Calculated properties

- (110) Al2 Sc3 Zn1 surface (P4/mmm), slab thickness = 4.6 Å: HSE computed band gap 0.00 eV
- C1 Nb1 Ti2, slab cut parallel to the (100) plane, ca. 10 Å thick, in the ordered crystal's own setting, outermost Ti sites occupied by Hf: HSE computed band gap 0.00 eV
- BaSrAg2Zn2 (P-3m1), (11-20) surface, 6.9 Å film: GGA-PBEsol computed band gap 0.00 eV
- (110) In1 Ti1 surface (Pmma), slab thickness = 10.2 Å: HSEsol computed band gap 0.00 eV